Simulation summary

At the r²SCAN level, N substituting for O (next to 1 Mo) in VMoO5 in Cm (1 in 20) shows an electronic density of states near the Fermi level (within about 0.4 eV) of 0.203 states/eV per atom.
According to r²SCAN, Y3CuAl3Ge2 in P31m has an electronic density of states near the Fermi level (within about 0.4 eV) of 0.382 states/eV per atom.
At the MS0 level, a neutral O interstitial in Ba8RhPt3 in R-3m (24-atom cell) shows an electronic density of states near the Fermi level (within about 0.4 eV) of 0.574 states/eV per atom.
At the r²SCAN level, Ti substituting for Y in LaYRu2Zn in Cm (1 in 6) shows an electronic density of states near the Fermi level (within about 0.4 eV) of 0.713 states/eV per atom.